HfPt2Se5Te (space group P3m1), -0.75% biaxial strain in the (0001) plane by rVV10 → atomic volume 23.9 Å^3/atom
V₅Pd (space group P4/mmm, no. 123), (001)-plane biaxial strain: -0.8% by MEAM (force field) → atomic volume 14.0 Å^3/atom